Computed values

Calculations on the product complex of the gas-phase reaction Hf(CH3O)(MeCp)2(CH3) + Si(NH2)4 → Hf(CH3O)(MeCp)(CH3)(NH2) + Si(NH2)3(cyclo[C(CH3)CHCHCHCH]) (singlet; second reactant: a molecular model of an amino group; surface modeled: silicon nitride) with ωB97X-D3(BJ) yield a length of the Hf–C bond that is cleaved in the reaction of 4.33 Å, a Hf-C Mayer bond order (bond broken by the reaction) of 0.00, a length of the Si–N bond that is cleaved in the reaction of 1.96 Å, a Si-N Mayer bond order (bond broken by the reaction) of 0.79, a r(Hf–N) for the bond made in the reaction of 2.31 Å and a Mayer bond order of the new Hf–N bond made by the reaction of 0.55.